DFT results

Calculations on a Zn atom (bonded to 4 O; 3.61 Å from the defect) at an O vacancy (charge +2; the missing O was bonded to 3 Ga; nearest metals Ga at 1.8 Å, Ga at 1.8 Å, Ga at 2.3 Å, Zn at 3.3 Å and Zn at 3.4 Å) in amorphous Ga-Zn oxide (Ga:Zn = 1:1) with LAK on r²SCAN geometries (remark: such values missed their lab check; a learned potential made the glass; includes a lasting rearrangement of the glass; the sign means little, as η is near 1) yield a ⁶⁷Zn NQCC (C_Q) of 21.9 MHz.
Calculations on a Zn atom (bonded to 5 O; 3.38 Å from the defect) at interstitial H (charge -1; as H on metal; nearest metals Zn at 1.6 Å, Zn at 1.9 Å, Zn at 2.1 Å, Zn at 3.0 Å and Zn at 3.1 Å) in a-InZnO (In:Zn = 1:5) with HSE06 on r²SCAN geometries (remark: such values missed their lab check; a learned potential made the glass; usually not the lowest form at this charge) yield a ⁶⁷Zn NQCC (C_Q) of 9.0 MHz.
Calculations on a Zn atom (bonded to 4 O; 3.81 Å from the defect) at an O vacancy holding one H (charge +1; as H on metal; the missing O was bonded to 3 Zn; nearest metals Zn at 1.7 Å, Zn at 1.8 Å, Zn at 2.7 Å, Zn at 2.9 Å and Zn at 3.2 Å) in amorphous In-Zn oxide (In:Zn = 1:2) with HSE06 on r²SCAN geometries (remark: such values missed their lab check; a learned potential made the glass; the sign means little, as η is near 1) yield a ⁶⁷Zn NQCC (C_Q) of -15.5 MHz.
Calculations on a Zn atom (bonded to 4 O at 1.94 to 2.23 Å) in amorphous Ga-Zn oxide (Ga:Zn = 1:5) (defect-free, quenched sample 3) with HSE06 on r²SCAN geometries (remark: such values missed their lab check; a learned potential made the glass) yield a ⁶⁷Zn NQCC (C_Q) of 22.0 MHz.